Q: What does DFT (r2SCAN) give for VTi2Si2C5 (space group P3m1) (on the lattice of NbTi2Si2C5)?
A: The bulk modulus is 156 GPa.

Task: estimate the DFT (r2SCAN) result for GdCoGe<sub>3</sub> (space group No. 31).
Answer: bulk modulus 101 GPa